We ran r²SCAN+rVV10 on a-PbO–Al$_{2}$O$_{3}$–Bi$_{2}$O$_{3}$–TeO$_{2}$ (30.4 mol% PbO, 9.9 mol% Al$_{2}$O$_{3}$, 7 mol% Bi$_{2}$O$_{3}$, 52.6 mol% TeO$_{2}$) (remark: a learned potential made the glass) and found that its volumetric mass density is 6.333 g/cm³, its E is 38.5 GPa, its mean cation coordination number is 4.53, its mean bond length ⟨d⟩ is 2.151 Å and its ΔE$_{form}$ is -1.53 eV per atom.
We ran r²SCAN with HSE06's shift on amorphous Ge7S50Se43 (remark: a learned potential made the glass; this method failed a lab check: Tauc gap, between like materials) and found that its calculated Tauc-plot optical bandgap is 2.01 eV.